Compound & Space group & Theory & Remark & Result \\
\hline
CsNaLiAs & R3m & r²SCAN & doubtful & hole mass (harmonic mean over directions) 0.701 m_e \\
rubidium hexachloroplumbate & P-3m1 & mBEEF & doubtful & hole mass (harmonic mean over directions) 2.602 m_e \\
Ba$_{3}$NiO$_{4}$ & I4/mmm & HSE06 & doubtful & hole mass (harmonic mean over directions) 1.980 m_e \\
CsSnSb & P3m1 & TM & doubtful: the gap is so narrow that the bands may be inverted & hole mass (harmonic mean over directions) 0.184 m_e \\
SrCaMgTe3 & C2/c & GGA-PBEsol & - & hole mass (harmonic mean over directions) 0.322 m_e; shear modulus (Hill average) 23.60 GPa; Young's modulus (Hill average) 59.28 GPa; Poisson's ratio (Hill average) 0.256; longitudinal speed of sound in a polycrystal 3.885 km/s \\
MgAg$_{2}$GeSSe$_{3}$ & Cm & MS2 & - & hole mass (harmonic mean over directions) 0.334 m_e \\
Ca$_{5}$MgTe$_{6}$ & P31m & optB88-vdW & - & hole mass (harmonic mean over directions) 0.347 m_e \\
RbBiTe$_{2}$ & R-3m & GGA-PBEsol & - & hole mass (harmonic mean over directions) 0.787 m_e; shear modulus (Hill average) 15.20 GPa; Young's modulus (Hill average) 38.60 GPa; elastic constant C11 50.33 GPa; elastic constant C12 13.84 GPa \\